OH-terminated β-Ga2O3(010) with 5.8 terminal and 5.8 bridging hydroxyls per nm², Hf atom (in C8H26HfN4; bonded to 4 N, and to 2 O of the surface) of reacted Hf(NMe2)4 (turned into C8H26HfN4 (with H2 from the slab, on O)), coverage 0.73 per nm²
functional: r2SCAN ΔSCF on r2SCAN+rVV10 geometries
remark: its lab check passed, but had no case like this; its calibration, in a metal, may not carry over; other products may be lower; less sure for a transition metal in a compound
binding energy Eb of the hafnium 4f7/2 level with respect to the vacuum level of the surface without adsorbates (calibrated to one measured line): 21.45 eV

aminated m-HfO2(001) (3.8 μ-NH2 nm⁻², 3.8 μ-OH nm⁻²), surface Hf atom (bonded to 6 O; 1.7 Å below the adsorbate-free surface's top heavy atom) beside reacted O3 (split into HO2 (with H from the slab, on Hf) and H2NO (with NH2 from the slab, with no bond to the surface)), coverage 0.95 per nm²
functional: HSE06 ΔSCF on r2SCAN+rVV10 geometries
remark: its lab check passed, but had no case like this; the surface is metastable, as it has a lower form; its calibration, in a metal, may not carry over; other products may be lower; less sure for a transition metal in a compound
binding energy Eb of the hafnium 4f7/2 level with respect to the vacuum level of the surface without adsorbates (calibrated to one measured line): 20.83 eV

α-cristobalite SiO2(101) slab with single (Q3) silanols at a coverage of 4.9 nm⁻², Hf atom (in C8H21HfN2S; bonded to 2 N and S, and to 2 O of the surface) of the adsorbed product of the step O-Hf(NEt2)3* + H2S → O-Hf(NEt2)2(SH)* + HNEt2 (earlier: Hf(NEt2)4 binds at O-H and loses NEt2 as HNEt2), coverage 0.61 per nm²
functional: r2SCAN ΔSCF on r2SCAN+rVV10 geometries
remark: its lab check passed, but had no case like this; its calibration, in a metal, may not carry over; the product may have lower forms; less sure for a transition metal in a compound
binding energy Eb of the hafnium 4f7/2 level with respect to the vacuum level of the surface without adsorbates (calibrated to one measured line): 20.98 eV

a-Al2O3 functionalized with OH at 7.2 groups/nm², Hf atom (bonded to O and 11 C, and to O of the surface) of intact adsorbed Hf(MeCp)2Me(OMe), coverage 0.45 per nm²
functional: HSE06 ΔSCF on r2SCAN+rVV10 geometries
remark: its lab check passed, but had no case like this; one small patch, and a learned potential made the glass; the surface is metastable, as it has a lower form; its calibration, in a metal, may not carry over; a bond of the surface opens; less sure for a transition metal in a compound
binding energy Eb of the hafnium 4f7/2 level with respect to the vacuum level of the surface without adsorbates (calibrated to one measured line): 20.64 eV

distorted cubic TaN(100) without adsorbates, Hf atom (bonded to 4 N, and to N of the surface) of intact adsorbed Hf(NMe2)4, coverage 0.65 per nm²
functional: PBEsol ΔSCF on r2SCAN+rVV10 geometries
remark: its lab check passed, but had no case like this; the thin slab distorts; the surface is metastable, as it has a lower form; the slab is probably too thin, so it may be 0.4 eV off; its calibration, in a metal, may not carry over; less sure for a transition metal in a compound
Hf 4f7/2 core-level binding energy relative to EF (calibrated against one experimental peak): 15.63 eV

TiN(111) with a complete NH monolayer at the would-be N positions, Hf atom (bonded to 4 I, and to 3 N of the surface) of intact adsorbed HfI4, coverage 1.08 per nm²
functional: r2SCAN ΔSCF on r2SCAN+rVV10 geometries
remark: its lab check passed, but had no case like this; an idealized termination; its calibration, in a metal, may not carry over; less sure for a transition metal in a compound
Hf 4f7/2 core-level binding energy relative to EF (calibrated against one experimental peak): 16.57 eV

bare, unpassivated (110) InP, Hf atom (bonded to 3 N and 5 C) of intact adsorbed HfCp(NMe2)3, coverage 0.68 per nm²
functional: r2SCAN ΔSCF on r2SCAN+rVV10 geometries
remark: its lab check passed, but had no case like this; its calibration, in a metal, may not carry over; less sure for a transition metal in a compound
binding energy Eb of the hafnium 4f7/2 level with respect to the vacuum level of the surface without adsorbates (calibrated to one measured line): 21.12 eV

bare Ir(111), Hf atom (bonded to 4 N, and to 2 Ir of the surface) of intact adsorbed Hf(NEtMe)4, coverage 0.63 per nm²
functional: PBEsol ΔSCF on r2SCAN+rVV10 geometries
remark: its lab check passed, but had no case like this; its calibration, in a metal, may not carry over; less sure for a transition metal in a compound
Hf 4f7/2 core-level binding energy relative to EF (calibrated against one experimental peak): 14.97 eV

a-Si2N2O carrying 1.7 NH2, 3.4 OH and 3.4 NH groups per square nanometre, Hf atom (bonded to 4 Cl, and to 2 N of the surface) of intact adsorbed HfCl4, coverage 0.85 per nm²
functional: HSE06 ΔSCF on r2SCAN+rVV10 geometries
remark: its lab check passed, but had no case like this; one small patch, and a learned potential made the glass; the surface is metastable, as it has a lower form; its calibration, in a metal, may not carry over; less sure for a transition metal in a compound
binding energy Eb of the hafnium 4f7/2 level with respect to the vacuum level of the surface without adsorbates (calibrated to one measured line): 22.25 eV